Calculations on the magnesium neptunium nitride Mg5NpN5 (C2/m) with r²SCAN yield a ⟨q_Bader⟩(Mg) of 1.68 e, a ⟨q_Bader⟩(Np) of 2.29 e and a ⟨q_Bader⟩(N) of -2.04 e.

With r2SCAN+U+rVV10, we obtain for KFeCl4 (potassium tetrachloroferrate(III)) (Pnna) a n(K 3p) per atom summed over filled states of 6.0, a band center ε_3p − E_VBM of occupied K states of -11.00 eV, a n(Fe 3d) per atom summed over filled states of 5.8, a band center ε_3d − E_VBM of occupied Fe states of -5.08 eV, a n(Cl 3p) per atom summed over filled states of 5.6 and a band center ε_3p − E_VBM of occupied Cl states of -1.21 eV.

With r2SCAN+U, we obtain for the uranium tantalum oxide U2Ta6O19 (Cmcm) a calculated bandgap of 1.43 eV.

With r²SCAN, we obtain for SrSbO2Te (Cmcm) a principal component of the electric field gradient at the strontium site of 1.62 ×10²¹ V/m², a quadrupole asymmetry parameter for strontium of 0.04, a Sr NQCC (absolute value) of 12.0 MHz, a position of the highest-frequency peak in the strontium NQR spectrum of 2.00 MHz, a principal component of the electric field gradient at the antimony site of -27.9 ×10²¹ V/m² and a quadrupole asymmetry parameter for antimony of 0.22.

Calculations on Pd6Ag2BP (R-3) with r²SCAN yield a principal component of the electric field gradient at the silver site of -2.85 ×10²¹ V/m², a quadrupole asymmetry parameter for silver of 0.01, a principal component of the electric field gradient at the boron site of -0.09 ×10²¹ V/m², a quadrupole asymmetry parameter for boron of 0.02, a B NQCC (absolute value) of 0.091 MHz and a position of the highest-frequency peak in the boron NQR spectrum of 0.046 MHz.

With r²SCAN, we obtain for Sc6PtAg5 intermetallic (Immm) a 11 component of the elastic stiffness tensor in Voigt notation of 149 GPa, a 12 component of the elastic stiffness tensor in Voigt notation of 80.5 GPa, a 13 component of the elastic stiffness tensor in Voigt notation of 63.3 GPa, a 22 component of the elastic stiffness tensor in Voigt notation of 126 GPa, a 23 component of the elastic stiffness tensor in Voigt notation of 82.5 GPa and a 33 component of the elastic stiffness tensor in Voigt notation of 147 GPa.

With r²SCAN, we obtain for BaY2Rh9 intermetallic (R-3m) a Ba 5d partial density of states at the Fermi level per eV per Ba atom of 0.28, an Y 4d partial density of states at the Fermi level per eV per Y atom of 0.22 and a Rh 4d partial density of states at the Fermi level per eV per Rh atom of 1.11.

Calculations on B2 PdCu with r²SCAN yield a L* of 82, a color coordinate a* of 1, a CIELAB yellow-blue coordinate b* of 3 and a metric chroma C*_ab of 3.

Calculations on CuSiO3·H2O (R-3) with r²SCAN yield a 11 component of the elastic stiffness tensor in Voigt notation of 159 GPa, a 12 component of the elastic stiffness tensor in Voigt notation of 74.5 GPa, a 13 component of the elastic stiffness tensor in Voigt notation of 63.2 GPa, a 33 component of the elastic stiffness tensor in Voigt notation of 175 GPa, a 44 component of the elastic stiffness tensor in Voigt notation of 43.7 GPa and a 14 component of the elastic stiffness tensor in Voigt notation of 11.4 GPa.

Calculations on CaCu3Ga2Ta2O12 (Pn-3) with r2SCAN+U yield an average Bader volume per Ca atom of 11.1 Å3, an average Bader volume per Cu atom of 9.7 Å3, an average Bader volume per Ga atom of 6.8 Å3, an average Bader volume per Ta atom of 8.8 Å3 and an average Bader volume per O atom of 11.4 Å3.

Calculations on V5W4Pd intermetallic (P4/mmm) with r²SCAN yield a modulus of elasticity in shear of 72.0 GPa, a Young modulus of 196 GPa, a Poisson ratio of 0.36, a calculated density of 12.6 g/cm3, a modulus of hydrostatic compression of 236 GPa and a universal anisotropy index (5G_V/G_R + K_V/K_R − 6) of 0.30.

With r²SCAN, we obtain for the barium rhodium copper antimonide BaRhCuSb2 (P4/nmm) a Ba 5d partial density of states at the Fermi level per eV per Ba atom of 0.48, a Rh 4d partial density of states at the Fermi level per eV per Rh atom of 1.22, a Cu 3d partial density of states at the Fermi level per eV per Cu atom of 0.082, a Sb 5s partial density of states at the Fermi level per eV per Sb atom of 0.040 and a Sb 5p partial density of states at the Fermi level per eV per Sb atom of 0.43.

With r2SCAN+rVV10 shifted to the HSE06 gap, we obtain for the calcium magnesium indium chloride CaMgIn2Cl6 (R-3) a direct absorption onset at α = 1 μm⁻¹ of 4.41 eV, a calculated absorption onset relative to the band gap of 0.00 eV, a direct absorption onset at α = 10 μm⁻¹ of 4.53 eV, an optical absorption coefficient for vertical transitions at a wavelength of 589 nm of 0.00 per μm and a photovoltaic efficiency limit of a 0.5 μm film from direct optical transitions of 0.0 %.

Calculations on the calcium iron germanide CaFe2Ge2 (C2/m) with r²SCAN yield an average Bader volume per Ca atom of 13.2 Å3, an average Bader volume per Fe atom of 14.3 Å3 and an average Bader volume per Ge atom of 22.0 Å3.

With r²SCAN, we obtain for NbWMn4 (F-43m) (remark: With all its spins parallel, the crystal lies 90 meV per spin above this order in r2SCAN, which is far less than in the model. So its spins don't follow the model, and none of these values can be relied on) an average spin moment per Mn atom including induced moments of 2.7 μ_B.

With r2SCAN+U, we obtain for the cobalt palladium oxide CoPd3O6 (Cmmm) an average electron effective mass of 1.70 mₑ.

Calculations on the copper iron aluminum sulfide CuFeAlS4 (P4_122) with r²SCAN yield a maximum sphere-projected spin moment of 2.09 μ_B, an average spin splitting within 1 eV below the valence band maximum of 0.027 eV, an average spin splitting in the lowest 1 eV of unoccupied states of 0.028 eV, a maximum spin polarisation of the current of 39 % and an energy of the most stable non-altermagnetic spin configuration with respect to the most stable altermagnetic one of 0.6 meV per magnetic atom.

Calculations on the calcium ruthenium phosphide Ca2RuP4 (Pbca) with r²SCAN yield an electron effective mass along c of 0.22 mₑ, a m_e* along b of 0.55 mₑ and an electron effective mass along [100] of 1.9 mₑ.

With HSE, we obtain for the strontium yttrium sulfide SrY2S3 (P-3m1) a calculated bandgap of 0.00 eV.

Calculations on the indium tin selenide In4SnSe7 (Pc) with r2SCAN+rVV10 yield a calculated bandgap of 1.73 eV.

With HSE, we obtain for Ca2IrO4 (Cmmm) a largest magnitude of the magnetisation integrated over one Ir-centred atomic sphere of 0.53 μ_B.

Calculations on the mercury zinc selenide HgZnSe2 (Pna2_1) with r2SCAN+rVV10 yield a n(Hg 5d) per atom summed over filled states of 10, a band center ε_5d − E_VBM of occupied Hg states of -6.54 eV, a n(Zn 3d) per atom summed over filled states of 10, a band center ε_3d − E_VBM of occupied Zn states of -6.58 eV, a n(Se 4p) per atom summed over filled states of 5.1 and a band center ε_4p − E_VBM of occupied Se states of -2.56 eV.

Calculations on CrNi4Pt7 intermetallic (P-1) with r²SCAN yield a Cr magnetic moment of -3.07 μ_B.

With r²SCAN, we obtain for La2FeCo3 intermetallic (Cmcm) a ⟨q_Bader⟩(La) of 1.04 e, a ⟨q_Bader⟩(Fe) of -0.19 e and a ⟨q_Bader⟩(Co) of -0.63 e.